Computed values

HSE06 on r2SCAN+rVV10 geometries gives Ge+Ti co-substituted ZrO₂ with the tetragonal P42/nmc structure (cation-site fractions: 3.12% Ge, 3.12% Ti) (fully relaxed Zr₃₀GeTiO₆₄ supercell, one special quasi-random structure) (remark: not checked against measurements) a theoretical E_gap (counting any defect levels) of 5.07 eV. optB88-vdW//rev-vdW-DF2 gives CH₃CH(CH₃)OH adsorbed on Mo(110) with a precoverage of 1.8 CH₂CHCHCH₂ nm⁻² (supercell area of 1.12 nm²) (remark: the same calculation in rev-vdW-DF2 missed its lab check on clean surfaces; the layer has a lower arrangement that the search missed) an E_ads (negative if bound) of -0.88 eV and an adsorption energy difference from the bare surface (positive if weaker) of 0.20 eV. LAK on r2SCAN geometries predicts that an O atom (bonded to 4 Ga; 3.87 Å from the defect) at an O vacancy (charge +2; the missing O was bonded to 3 Ga; nearest metals Ga at 1.9 Å, Ga at 2.2 Å, Ga at 2.6 Å, In at 2.8 Å and Ga at 3.1 Å) in amorphous indium gallium oxide with an atomic In:Ga ratio of 1:2 (remark: such values missed their lab check; a learned potential made the glass; includes a lasting rearrangement of the glass; the sign means little, as η is near 1) has a C_Q (e²qQ/h) of ¹⁷O of -2.57 MHz. ωB97M-V/SMD//B3LYP-D4 with no outer waters predicts that the aqueous conversion of [Cr(C2H8N2)2(H2O)2]³⁺ (octahedral, quartet, ligand bound by 4 amine N) to [Cr(C2H9N2)2(OH)2(H2O)2]³⁺ (octahedral, quartet, ligand bound by 2 amine N, protonated at amine N ×2) (balanced by liquid water; ligand, in any protonation state: ethylenediamine) (remark: not checked against measurements) has a ΔG⦵ at 25 °C of 31.0 kJ mol⁻¹. HISS predicts that a B vacancy (V_B) in h-BN (P6₃/mmc, hexagonal) (spin state with total moment 1 μB for defect charge -2 and 0 μB for defect charge -3, metastable form of the defect at charge -3) (remark: an unsure charge correction) has a ΔQ in the one-dimensional configuration coordinate diagram (-2/-3) of 1.86 amu^½ Å and a peak atomic displacement for the -2/-3 charge-state pair of 0.31 Å. HSE gives the Al–Fe complex (Al_Ga–Fe_Ga) in monoclinic Ga₂O₃ (charge 0, spin 5/2, on the Ga site with 6 O at a mean 2.00 Å and the Ga site with 6 O at a mean 2.00 Å, about C1 symmetry, nucleus: O with 3 Ga at 1.86 to 2.08 Å and 1 Fe at 2.05 Å, 2.05 Å from the atom with the most spin) a ¹⁷O hyperfine coupling (Axx + Ayy + Azz)/3 of -9.97 MHz, an anisotropic ¹⁷O hyperfine coupling constant b (A∥ = a + 2b) of -2.89 MHz, a CQ(¹⁷O) of -2.69 MHz, an EFG asymmetry parameter η of 0.34, a spin-up minus spin-down electron count in the atom's Voronoi cell of 0.087 electrons and a l = 0 projected spin population in the atom's PAW sphere of 0.006 electrons. r2SCAN molecular dynamics gives one impact of a neutral 25 eV Ar atom on Cl/Si(111) with one Cl atop every surface Si atom (normal incidence, aim point 0.1 Å from the highest-lying Si, line–atom distances 0.10 Å (Cl, 2.1 Å above top) and 0.10 Å (Si, at top), 0 K slab, depth = distance below the highest host atom, negative when above) (remark: one trajectory, not a mean) a ΔPE at 1.2 fs of -0.01 eV, a ΔPE at 7.1 fs of 0.06 eV, a ΔPE at 13 fs of 1.02 eV, a ΔPE at 19.3 fs of 6.99 eV, a ΔPE at 24.1 fs of 13.63 eV and a ΔPE at 39.1 fs of 5.10 eV. rev-vdW-DF2 predicts that the band of the O-H stretch of hydrogen-bonded OH bonded to Si (the higher in wavenumber of 2 such; one mode per cell) at the reacting site after the step Hf-O-H* + GaMe3 → Hf-O-GaMe2* + CH4 (earlier: HfCl4 binds at O-H and loses Cl as HCl, then H2O replaces the grafted group's Cl with OH, releasing HCl (three times)) on (101) surface of α-cristobalite SiO₂ with 4.9 Q³ silanols/nm² (1.6 nm² surface cell) (remark: not checked against measurements; the product may have lower forms) has an IR band intensity per simulation cell (electric field along the surface normal) of 180 km/mol.